Calculated properties

Y3AlIn2N6 (space group No. 156); DFT (PBEsol); alloy formation enthalpy from the P3m1 parent compounds YAlN2 and YInN2: 14.87 meV atom⁻¹; hole effective mass mh* harmonically averaged over directions: 2.251 m₀